MgCdScN (magnesium cadmium scandium nitride) in #10 by r2SCAN -> calculated band gap 0.00 eV
Ca$_{4}$PdS$_{6}$ (calcium palladium sulfide) in #167 by PBEsol (remark: doubtful) -> average high-frequency dielectric constant 12.94, long-wavelength refractive index n$_{∞}$ averaged over polarisation directions 3.598
Au$_{2}$Co$_{2}$TeO$_{6}$ in #12, on the lattice of Ag2Co2TeO6 by LDA+U -> net spin moment 0.55 μB/atom
YPdAu$_{4}$ intermetallic in #63 by r2SCAN -> mass density 14.66 g/cm^3, mean nearest-neighbour (NN) spacing 2.753 angstrom, a 5.589 angstrom, lattice parameter b 16.59 angstrom, c-axis length 4.803 angstrom, minimum Au–neighbor distance d$_{min}$ 2.707 angstrom